potassium lithium neptunium telluride (K2Li2NpTe4) (C2/m, no. 12); r²SCAN+rVV10; net magnetic moment 0.00 μB/atom
Ta5W4Cu (P4/mmm); DFT-r2SCAN; formation energy -0.04 eV/atom
Ca-Mg-Zn compound Ca3MgZn3 (C2/m, no. 12); DFT-r2SCAN; mean Bader charge (Ca) 1.31 e; mean Bader charge (Mg) 1.07 e; mean Bader charge (Zn) -1.67 e
calcium lead plutonium oxide (CaPb2PuO6) (P21/c, no. 14); r²SCAN shifted to the HSE06 gap; refractive index at long wavelengths 2.23; electronic permittivity 4.99; refractive index at 589 nm 2.34; birefringence at long wavelengths 0.133; birefringence at 589 nm 0.153; onset of direct absorption at 1 per μm 2.51 eV
GaBiSeO6 (P-31c, no. 163); DFT-r2SCAN; bulk modulus 159 GPa
RuOF2 (P21/c, no. 14); DFT-r2SCAN; volume 12.9 Å³/atom
La-Ag-Al compound La2AgAl2 (C2/m, no. 12); DFT-r2SCAN; resistivity times mean free path along worst axis 29.6 ×10⁻¹⁶ Ω m²
Ta4NiPt (P4/mcc); DFT-r2SCAN; shear modulus 105 GPa; Young's modulus 275 GPa; Poisson ratio 0.31; density 16.4 g/cm³; hydrostatic bulk modulus 240 GPa; universal anisotropy index 0.24
C8H2I3NO4Pb (P31, no. 144); r²SCAN+rVV10; distance to the next valence band 0.00 eV
C20H24N6NiO4 (P-1, no. 2); r²SCAN+rVV10; nearest neighbours (N–H) 1.02 Å; nearest neighbours (H–O) 1.03 Å; nearest neighbours (H–C) 1.08 Å; nearest neighbours (N–O) 1.29 Å; nearest neighbours (N–C) 1.31 Å; nearest neighbours (C–C) 1.39 Å
vanadium rhodium germanide (VRhGe) (Pnma, no. 62); DFT-r2SCAN; shear modulus 78.5 GPa; Young's modulus 204 GPa; Poisson ratio 0.30; density 8.59 g/cm³; hydrostatic bulk modulus 163 GPa; universal anisotropy index 0.31
Hf-Ti-Pt compound HfTi5Pt6 (Cmmm, no. 65); DFT-r2SCAN; resistivity times mean free path along worst axis 13.2 ×10⁻¹⁶ Ω m²; spin polarisation of current 5 %
Nd-Bi compound Nd5Bi3 (P63/mcm, no. 193); r²SCAN+rVV10; permittivity at 633 nm (ε1) 4.7; permittivity at 633 nm (ε2) 12
Pu4C2Br5 (C2/m, no. 12); r²SCAN+rVV10; mean Bader basin volume (Pu) 21.2 Å³; mean Bader basin volume (C) 13.1 Å³; mean Bader basin volume (Br) 32.3 Å³
Ni-Zn-Ga compound NiZnGa2 (Cmcm, no. 63); DFT-r2SCAN; colour CIELAB (L*) 81; colour CIELAB (a*) 0.00; colour CIELAB (b*) -4; colour CIELAB (C*) 4
terbium yttrium nitride (TbY4N5) (I4/mmm, no. 139); DFT-r2SCAN; nearest neighbours (Y–N) 2.44 Å; nearest neighbours (Tb–N) 2.45 Å